Calculated properties

When CuGa3As2Te2 (space group P-4m2) is calculated with the study of doping limits (r2SCAN, against HSE06's band edges), the n-type doping limit below the conduction-band bottom is 0.24 eV, the p-type doping limit above the valence-band top is -0.38 eV and the higher doping limit is 0.24 eV.
When LiZnP (space group F-43m) is calculated with the study of doping limits (r2SCAN, against HSE06's band edges), the n-type doping limit below the conduction-band bottom is 0.66 eV, the p-type doping limit above the valence-band top is -0.29 eV and the lower doping limit is -0.29 eV.
We ran the study of doping limits (r2SCAN, against HSE06's band edges) on Cu2HgSnTeSe3 (space group Cm) and found that its n-type doping limit below the conduction-band bottom is -0.36 eV and its p-type doping limit above the valence-band top is -0.05 eV.
When CuCd2AlTe4 (space group Pmn21) is calculated with the study of doping limits (r2SCAN, against HSE06's band edges), the n-type doping limit below the conduction-band bottom is 0.84 eV, the p-type doping limit above the valence-band top is 0.27 eV and the lower doping limit is 0.27 eV.
We ran the study of doping limits (r2SCAN+rVV10, against HSE06's band edges) on ordered CdTe0.5Se0.5 (space group R3m) and found that its n-type doping limit below the conduction-band bottom is -0.729 eV and its p-type doping limit above the valence-band top is -0.31 eV.
We ran the study of doping limits (r2SCAN, against HSE06's band edges) on CuAlSeS (space group Cc) and found that its n-type doping limit below the conduction-band bottom is 1.30 eV and its p-type doping limit above the valence-band top is -0.19 eV.
When Sr2ZnAsN (space group P21/m) is calculated with the study of doping limits (r2SCAN+rVV10, against HSE06's band edges), the n-type doping limit below the conduction-band bottom is -0.09 eV, the p-type doping limit above the valence-band top is -0.20 eV and the higher doping limit is -0.09 eV.
We ran the study of doping limits (r2SCAN+rVV10, against HSE06's band edges) on MgB2C2 (space group Pnnm) and found that its n-type doping limit below the conduction-band bottom is 0.04 eV, its p-type doping limit above the valence-band top is 0.10 eV and its higher doping limit is 0.10 eV.
We ran the study of doping limits (r2SCAN, against HSE06's band edges) on Mg8ZnN6 (space group P63/mcm) and found that its n-type doping limit below the conduction-band bottom is -0.32 eV, its p-type doping limit above the valence-band top is 0.19 eV and its lower doping limit is -0.32 eV.
We ran the study of doping limits (r2SCAN, against HSE06's band edges) on CdGa4As4S (space group R3m) and found that its n-type doping limit below the conduction-band bottom is -0.184 eV and its p-type doping limit above the valence-band top is -0.23 eV.
We ran the study of doping limits (r2SCAN, against HSE06's band edges) on Ca3Ga3N5 (space group P-1) and found that its n-type doping limit below the conduction-band bottom is 0.18 eV and its p-type doping limit above the valence-band top is 0.91 eV.
We ran the study of doping limits (r2SCAN+rVV10, against HSE06's band edges) on Sr2MgBi2 (space group Cmc21) and found that its n-type doping limit below the conduction-band bottom is -0.33 eV, its p-type doping limit above the valence-band top is -0.05 eV and its higher doping limit is -0.05 eV.
When Bi3InSe6 (space group R3m) is calculated with the study of doping limits (r2SCAN+rVV10, against HSE06's band edges), the n-type doping limit below the conduction-band bottom is -0.08 eV.
When ordered AgIn0.5Ga0.5Te2 (space group I-4) is calculated with the study of doping limits (r2SCAN, against HSE06's band edges), the n-type doping limit below the conduction-band bottom is 0.14 eV, the p-type doping limit above the valence-band top is -0.15 eV and the lower doping limit is -0.15 eV.
We ran the study of doping limits (r2SCAN+rVV10, against HSE06's band edges) on Bi2SnSe4 (space group R-3m) and found that its n-type doping limit below the conduction-band bottom is 0.10 eV and its p-type doping limit above the valence-band top is 0.37 eV.
When CaLa2S4 (space group I-42d) is calculated with the study of doping limits (r2SCAN+rVV10, against HSE06's band edges), the n-type doping limit below the conduction-band bottom is -0.01 eV and the p-type doping limit above the valence-band top is 1.50 eV.